Relaxed structures from a DFT study of the reaction O-W(NtBu)2(NMe2)* + OH → O-W(NtBu)2(OH)* + NMe2 (ligand's substitution by a radical; following O-H* + W(NtBu)2(NMe2)2 → O-W(NtBu)2(NMe2)* + HNMe2; the grafted W is bonded to one O of the surface) on α-cristobalite SiO2(101) with 4.9 single silanols per nm²

They can include metastable forms and reference structures, such as a clean host or a free molecule. Learned potentials proposed many of the starting structures, and made any amorphous part.

A slab (C8H34N2O65Si32W), relaxed in r2SCAN+rVV10 with the first 40 atoms held:
142
Lattice="12.8567 0 0 -2.0524 12.6918 0 0 0 27.5" pbc="T T F"
H 7.08 2.814 6
H 3.353 5.987 6
H -0.375 9.16 6
H 8.755 12.333 6
H 1.73 0.184 6.474
H 10.859 3.357 6.474
H 7.132 6.53 6.474
H 3.405 9.703 6.474
O 5.86 1.102 7.332
O 2.133 4.275 7.332
O 11.262 7.448 7.332
O 7.535 10.621 7.332
Si 6.589 2.542 7.355
Si 2.862 5.715 7.355
Si -0.866 8.888 7.355
Si 8.264 12.061 7.355
Si 2.254 0.294 7.843
O 9.266 0.518 7.774
Si 11.383 3.467 7.843
O 5.539 3.691 7.774
Si 7.656 6.64 7.843
O 1.812 6.864 7.774
Si 3.929 9.813 7.843
O 10.942 10.037 7.774
O 0 2.816 7.898
O 9.129 5.989 7.898
O 5.402 9.162 7.898
O 1.675 12.335 7.898
Si 5.232 0.017 8.345
O 2.383 1.84 8.29
Si 1.505 3.19 8.345
O 11.512 5.013 8.29
Si 10.634 6.363 8.345
O 7.785 8.186 8.29
Si 6.907 9.536 8.345
O 4.058 11.358 8.29
O 7.806 2.577 8.414
O 4.078 5.75 8.414
O 0.351 8.923 8.414
O 9.48 12.096 8.414
Si 9.102 1.719 8.848
Si 5.382 4.896 8.844
O 10.409 2.669 8.865
O 6.682 5.852 8.863
Si 1.649 8.065 8.859
O 2.954 9.017 8.864
Si 10.773 11.239 8.853
O -0.773 12.185 8.867
O 5.253 0.627 9.844
O 10.686 7.009 9.819
O 6.941 10.179 9.821
O 1.557 3.776 9.852
O 8.858 1.15 10.336
O 5.217 4.323 10.343
O 10.509 10.686 10.347
O 1.455 7.507 10.366
O 9.301 5.259 11.189
O 5.485 8.49 11.203
Si 4.632 0.344 11.308
O 0.138 2.06 11.26
Si 0.914 3.479 11.301
Si 10.039 6.698 11.256
Si 6.279 9.901 11.259
O 1.787 11.622 11.252
O -0.112 4.681 11.64
O 8.978 7.858 11.613
O 5.264 11.097 11.622
O 3.628 1.554 11.695
Si 9.408 1.307 11.847
O 10.87 0.639 11.947
Si 5.735 4.545 11.858
Si 1.934 7.67 11.907
Si 11.033 10.803 11.872
O -0.348 10.161 11.95
O 7.203 3.925 12.097
O 3.421 7.076 12.106
O 9.57 2.862 12.267
Si 8.759 4.253 12.346
O 5.827 6.105 12.255
Si 1.158 10.596 12.343
O 5.795 0.349 12.432
Si 12.377 1.039 12.367
O 11.204 6.708 12.378
Si 4.963 7.467 12.352
O 2.01 9.222 12.36
O 7.447 9.878 12.376
O -1.696 12.339 12.375
O 2.062 3.481 12.451
Si 8.744 8.992 12.745
O 8.381 0.552 12.834
Si 3.452 2.732 12.788
O 4.694 3.759 12.807
Si -0.35 5.826 12.76
O 0.922 6.82 12.845
O 10.031 9.968 12.834
Si 5.088 12.209 12.791
O 12.441 1.779 13.805
O 8.98 4.97 13.797
O 5.146 8.171 13.811
O 1.222 11.353 13.76
H 9.884 4.931 14.141
O -0.712 5.101 14.176
H 6.05 8.205 14.153
O 8.383 8.27 14.161
O 4.977 11.506 14.244
O 3.336 2.133 14.309
H -0.441 4.178 14.262
H 8.691 7.363 14.277
H 4.718 10.578 14.256
H 0.078 1.298 14.51
H 4.169 1.926 14.744
H 11.372 8.391 14.691
H 1.887 1.476 15.375
W 0.431 11.833 15.429
O 1.327 0.687 15.478
H 0.016 7.931 15.511
C -1.038 8.172 15.662
H 9.702 9.917 15.863
N -0.585 10.514 15.949
H 11.326 7.296 16.09
H 6.316 0.362 16.461
N 1.772 12.15 16.512
C -1.187 9.378 16.595
H 3.934 10.579 16.582
C 10.188 9.705 16.814
H 9.681 8.858 17.28
C 5.803 0.477 17.417
H 5.315 1.454 17.45
H 10.086 10.576 17.463
C 3.411 10.688 17.532
H 2.679 9.885 17.625
C 2.716 12.051 17.595
H 0.56 8.902 17.786
C -0.502 9.106 17.934
H 6.546 0.438 18.216
H 4.138 10.594 18.342
H -0.957 8.241 18.42
H -0.603 9.969 18.594
C 1.98 12.214 18.927
H 3.511 0.481 18.959
H 1.246 11.418 19.052
H 2.686 12.173 19.759

A slab (C8H34N2O65Si32W), relaxed in r2SCAN+rVV10 with the first 40 atoms held:
142
Lattice="12.8567 0 0 -2.0524 12.6918 0 0 0 27.5" pbc="T T F"
H 7.08 2.814 6
H 3.353 5.987 6
H -0.375 9.16 6
H 8.755 12.333 6
H 1.73 0.184 6.474
H 10.859 3.357 6.474
H 7.132 6.53 6.474
H 3.405 9.703 6.474
O 5.86 1.102 7.332
O 2.133 4.275 7.332
O 11.262 7.448 7.332
O 7.535 10.621 7.332
Si 6.589 2.542 7.355
Si 2.862 5.715 7.355
Si -0.866 8.888 7.355
Si 8.264 12.061 7.355
Si 2.254 0.294 7.843
O 9.266 0.518 7.774
Si 11.383 3.467 7.843
O 5.539 3.691 7.774
Si 7.656 6.64 7.843
O 1.812 6.864 7.774
Si 3.929 9.813 7.843
O 10.942 10.037 7.774
O 0 2.816 7.898
O 9.129 5.989 7.898
O 5.402 9.162 7.898
O 1.675 12.335 7.898
Si 5.232 0.017 8.345
O 2.383 1.84 8.29
Si 1.505 3.19 8.345
O 11.512 5.013 8.29
Si 10.634 6.363 8.345
O 7.785 8.186 8.29
Si 6.907 9.536 8.345
O 4.058 11.358 8.29
O 7.806 2.577 8.414
O 4.078 5.75 8.414
O 0.351 8.923 8.414
O 9.48 12.096 8.414
Si 9.101 1.719 8.848
Si 5.381 4.894 8.848
O 10.409 2.669 8.865
O 6.682 5.85 8.864
Si 1.65 8.066 8.857
O 2.955 9.017 8.864
Si 10.773 11.238 8.851
O -0.774 12.186 8.867
O 5.265 0.645 9.835
O 10.678 7.004 9.823
O 6.944 10.176 9.821
O 1.547 3.776 9.852
O 8.857 1.145 10.333
O 5.21 4.323 10.348
O 10.515 10.675 10.342
O 1.457 7.514 10.367
O 9.306 5.254 11.208
O 5.521 8.464 11.212
O 1.8 11.611 11.182
Si 4.634 0.339 11.289
O 0.119 2.079 11.277
Si 0.914 3.488 11.308
Si 10.038 6.697 11.266
Si 6.291 9.889 11.261
O 8.978 7.856 11.634
O 5.258 11.072 11.619
O 3.618 1.531 11.689
O -0.099 4.698 11.658
Si 9.404 1.295 11.847
O 10.866 0.627 11.948
Si 5.726 4.52 11.869
Si 1.944 7.686 11.904
O -0.332 10.168 11.947
Si 11.044 10.801 11.863
O 7.201 3.911 12.091
O 3.428 7.086 12.104
O 9.566 2.848 12.27
O 5.811 6.077 12.284
Si 1.179 10.614 12.303
O 5.789 0.327 12.421
Si 12.373 1.032 12.365
O 2.07 3.481 12.446
Si 8.755 4.24 12.353
O 11.207 6.719 12.385
Si 4.973 7.454 12.361
O 2.027 9.238 12.355
O 7.462 9.891 12.374
O -1.688 12.341 12.35
O 8.375 0.532 12.826
Si 3.441 2.7 12.795
O 4.696 3.713 12.814
Si -0.34 5.849 12.769
O 0.927 6.851 12.849
Si 8.754 9.003 12.756
O 10.05 9.969 12.833
Si 5.082 12.189 12.783
O 1.272 11.43 13.686
O 12.449 1.74 13.82
O 8.967 4.944 13.81
O 5.151 8.169 13.816
H 9.869 4.907 14.159
O -0.692 5.148 14.2
H 6.055 8.205 14.16
O 8.379 8.305 14.179
H 4.72 10.553 14.245
O 4.971 11.483 14.235
O 3.266 2.088 14.3
H -0.38 4.243 14.32
H 8.722 7.418 14.336
H 0.008 1.198 14.523
H 4.05 1.738 14.744
H 11.386 8.417 14.927
H 0.993 8.092 15.282
W 0.58 11.86 15.408
O 1.267 0.53 15.543
H 1.724 1.385 15.478
C 11.243 8.52 16.005
N -0.115 10.392 16.038
H 6.548 0.478 16.117
H 10.384 9.17 16.173
N 1.945 12.442 16.349
H 11.032 7.534 16.427
C 0.847 8.197 16.358
C -0.351 9.108 16.646
H 4 10.769 16.742
H 0.674 7.204 16.778
H 1.758 8.61 16.794
H 5.616 1.8 16.86
C 6.048 0.811 17.027
C 2.904 12.504 17.426
C 3.514 11.12 17.653
H 6.793 0.897 17.821
H 2.737 10.408 17.936
C -0.546 9.288 18.153
H -1.384 9.958 18.351
H 3.781 1.266 18.524
H 4.258 11.159 18.452
H -0.748 8.326 18.626
H 0.352 9.715 18.603
C 4.235 0.288 18.69
H 1.395 12.276 18.965
H 4.939 0.369 19.521

A slab (C8H34N2O65Si32W), relaxed in r2SCAN+rVV10 with the first 40 atoms held:
142
Lattice="12.8567 0 0 -2.0524 12.6918 0 0 0 27.5" pbc="T T F"
H 7.08 2.814 6
H 3.353 5.987 6
H -0.375 9.16 6
H 8.755 12.333 6
H 1.73 0.184 6.474
H 10.859 3.357 6.474
H 7.132 6.53 6.474
H 3.405 9.703 6.474
O 5.86 1.102 7.332
O 2.133 4.275 7.332
O 11.262 7.448 7.332
O 7.535 10.621 7.332
Si 6.589 2.542 7.355
Si 2.862 5.715 7.355
Si -0.866 8.888 7.355
Si 8.264 12.061 7.355
Si 2.254 0.294 7.843
O 9.266 0.518 7.774
Si 11.383 3.467 7.843
O 5.539 3.691 7.774
Si 7.656 6.64 7.843
O 1.812 6.864 7.774
Si 3.929 9.813 7.843
O 10.942 10.037 7.774
O 0 2.816 7.898
O 9.129 5.989 7.898
O 5.402 9.162 7.898
O 1.675 12.335 7.898
Si 5.232 0.017 8.345
O 2.383 1.84 8.29
Si 1.505 3.19 8.345
O 11.512 5.013 8.29
Si 10.634 6.363 8.345
O 7.785 8.186 8.29
Si 6.907 9.536 8.345
O 4.058 11.358 8.29
O 7.806 2.577 8.414
O 4.078 5.75 8.414
O 0.351 8.923 8.414
O 9.48 12.096 8.414
Si 10.774 11.237 8.848
Si 9.109 1.719 8.855
O 10.407 2.678 8.863
Si 5.378 4.892 8.855
O 6.68 5.847 8.864
Si 1.651 8.066 8.854
O 2.954 9.02 8.864
O -0.775 12.187 8.866
O 5.238 0.649 9.835
O 1.522 3.836 9.819
O 10.664 7 9.825
O 6.941 10.177 9.821
O 10.519 10.658 10.333
O 8.949 1.148 10.358
O 5.189 4.327 10.359
O 1.463 7.503 10.359
O 0.112 2.129 11.238
O 9.211 5.32 11.227
O 5.489 8.495 11.22
O 1.752 11.666 11.236
Si 4.6 0.389 11.298
Si 0.866 3.564 11.261
Si 9.991 6.739 11.261
Si 6.27 9.916 11.257
O -0.172 4.754 11.607
O 8.964 7.936 11.599
O 5.245 11.114 11.589
O 3.593 1.592 11.686
Si 9.415 1.353 11.898
Si 5.666 4.529 11.895
Si 1.928 7.696 11.899
Si 11.041 10.828 11.853
O -0.346 10.178 11.979
O 7.139 3.921 12.138
O 3.407 7.102 12.143
O 10.891 0.757 12.171
O 9.517 2.918 12.285
O 5.78 6.093 12.284
O 2.028 9.256 12.315
Si 1.166 10.621 12.326
O -1.664 12.385 12.258
O 5.77 0.369 12.412
Si 12.451 1.095 12.385
O 2.034 3.606 12.371
Si 8.686 4.295 12.376
O 11.148 6.753 12.394
Si 4.956 7.477 12.369
O 7.429 9.932 12.384
Si -0.389 5.887 12.746
Si 8.738 9.058 12.747
O 8.355 0.564 12.824
Si 3.344 2.752 12.796
O 0.884 6.881 12.83
O 10.019 10.042 12.833
Si 5.059 12.223 12.761
O 4.624 3.745 12.85
O -0.122 1.77 13.844
O 8.906 5.002 13.832
O 5.169 8.195 13.821
O 1.249 11.347 13.761
H 0.815 1.821 14.094
H 6.08 8.212 14.15
O 2.929 2.152 14.239
H 9.81 4.959 14.174
O -0.731 5.177 14.173
O 8.381 8.329 14.16
H 4.801 10.533 14.191
O 4.917 11.49 14.2
H -0.347 4.308 14.333
H 8.704 7.429 14.283
H 3.519 1.565 14.787
H 6.778 1.286 15.012
H 5.635 2.642 15.028
H 2.88 8.085 15.12
W 1.372 11.65 15.627
C 6.231 1.976 15.653
N 4.335 0.462 15.92
H 1.293 7.805 15.862
C 2.359 7.914 16.063
H 6.959 2.583 16.195
H 4.633 9.458 16.339
N 2.074 10.27 16.415
O -0.36 11.867 16.374
H 1.354 0.061 16.531
H 2.732 6.983 16.495
C 5.355 1.206 16.645
H 4.668 12.235 16.809
H 3.993 2.865 16.977
C 2.611 9.081 17.025
C 4.111 9.245 17.273
C 6.218 0.252 17.467
C 4.623 2.193 17.563
H 4.519 8.322 17.69
H 6.972 0.812 18.024
H 4.303 10.058 17.972
H 5.345 2.793 18.12
H 0.803 8.748 18.174
H 3.549 12.388 18.176
H 3.993 1.655 18.274
C 1.875 8.851 18.348
H 2.242 7.941 18.826
H 2.037 9.691 19.026

A slab (C8H34N2O65Si32W), relaxed in r2SCAN+rVV10 with the first 40 atoms held:
142
Lattice="12.8567 0 0 -2.0524 12.6918 0 0 0 27.5" pbc="T T F"
H 7.08 2.814 6
H 3.353 5.987 6
H -0.375 9.16 6
H 8.755 12.333 6
H 1.73 0.184 6.474
H 10.859 3.357 6.474
H 7.132 6.53 6.474
H 3.405 9.703 6.474
O 5.86 1.102 7.332
O 2.133 4.275 7.332
O 11.262 7.448 7.332
O 7.535 10.621 7.332
Si 6.589 2.542 7.355
Si 2.862 5.715 7.355
Si -0.866 8.888 7.355
Si 8.264 12.061 7.355
Si 2.254 0.294 7.843
O 9.266 0.518 7.774
Si 11.383 3.467 7.843
O 5.539 3.691 7.774
Si 7.656 6.64 7.843
O 1.812 6.864 7.774
Si 3.929 9.813 7.843
O 10.942 10.037 7.774
O 0 2.816 7.898
O 9.129 5.989 7.898
O 5.402 9.162 7.898
O 1.675 12.335 7.898
Si 5.232 0.017 8.345
O 2.383 1.84 8.29
Si 1.505 3.19 8.345
O 11.512 5.013 8.29
Si 10.634 6.363 8.345
O 7.785 8.186 8.29
Si 6.907 9.536 8.345
O 4.058 11.358 8.29
O 7.806 2.577 8.414
O 4.078 5.75 8.414
O 0.351 8.923 8.414
O 9.48 12.096 8.414
Si 10.775 11.238 8.849
Si 9.107 1.719 8.853
O 10.408 2.676 8.864
Si 5.378 4.892 8.855
O 6.681 5.847 8.864
Si 1.651 8.066 8.853
O 2.954 9.019 8.864
O -0.774 12.187 8.866
O 5.241 0.651 9.835
O 1.522 3.827 9.823
O 10.669 7 9.825
O 6.948 10.172 9.823
O 10.525 10.665 10.338
O 8.929 1.15 10.354
O 5.192 4.33 10.359
O 1.46 7.502 10.357
O 9.232 5.303 11.223
O 5.499 8.482 11.218
O 1.758 11.66 11.223
Si 4.605 0.384 11.296
O 0.12 2.12 11.252
Si 0.877 3.553 11.271
Si 10.002 6.727 11.262
Si 6.278 9.905 11.258
O -0.162 4.744 11.617
O 8.968 7.918 11.603
O 5.25 11.099 11.589
O 3.598 1.583 11.693
Si 9.411 1.34 11.89
Si 5.674 4.525 11.895
Si 1.931 7.692 11.895
Si 11.046 10.828 11.859
O -0.34 10.18 11.986
O 10.887 0.734 12.124
O 7.15 3.919 12.128
O 3.411 7.095 12.132
O 9.521 2.901 12.293
O 5.786 6.088 12.295
O 2.034 9.251 12.312
Si 1.177 10.62 12.319
O -1.665 12.379 12.285
O 5.775 0.355 12.41
Si 12.438 1.085 12.387
O 2.049 3.6 12.375
Si 8.697 4.284 12.372
O 11.158 6.746 12.394
Si 4.958 7.469 12.367
O 7.436 9.915 12.387
Si 8.747 9.042 12.748
O 8.36 0.547 12.824
Si 3.355 2.744 12.806
O 4.639 3.735 12.85
Si -0.379 5.88 12.751
O 0.892 6.878 12.832
O 10.027 10.03 12.835
Si 5.062 12.208 12.76
O 8.915 5 13.826
O 5.156 8.195 13.819
O 1.277 11.352 13.75
O -0.202 1.766 13.85
H 0.68 1.683 14.239
H 9.816 4.949 14.173
O -0.721 5.178 14.182
H 6.062 8.205 14.158
O 8.409 8.313 14.167
H 4.818 10.507 14.172
O 4.918 11.466 14.196
O 2.964 2.153 14.253
H -0.336 4.31 14.348
H 8.692 7.395 14.259
H 3.565 1.586 14.802
H 6.867 1.245 15.028
H 5.72 2.598 15.012
H 2.765 8.114 15.1
W 1.358 11.694 15.61
C 6.31 1.941 15.653
H 1.171 7.815 15.817
N 4.401 0.448 15.92
C 2.234 7.924 16.034
H 7.03 2.557 16.197
O -0.369 12.137 16.27
H 4.495 9.473 16.355
N 1.938 10.275 16.43
H 2.603 6.985 16.452
C 5.422 1.183 16.645
H -0.924 11.442 16.637
H 4.713 12.195 16.817
H 4.084 2.862 16.969
C 2.472 9.074 17.02
C 3.97 9.237 17.282
C 6.272 0.222 17.472
C 4.699 2.18 17.559
H 4.378 8.307 17.681
H 7.034 0.774 18.028
H 4.155 10.037 17.998
H 5.427 2.767 18.123
H 0.66 8.699 18.151
H 3.594 12.371 18.183
H 4.052 1.652 18.261
C 1.729 8.816 18.334
H 2.101 7.903 18.801
H 1.876 9.647 19.025
